Simulation summary

Crystal & Case & Functional & Remark & Transition level above valence band of Si0.25Ge0.75 (-1/-2) [eV] \\
\hline
near-interface Ge vacancy, SiO₂ on relaxed (001) Si₀.₂₅Ge₀.₇₅ & in the Si₀.₂₅Ge₀.₇₅, 9.0 Å away from interface 2, site bonded to 3 germanium and 1 silicon atoms & TASK & one site in one model; a nearby site is lower; a lower state of another sort isn't counted; not converged with the cell's size; the same calculation in HSE06 missed its lab check & 0.40 \\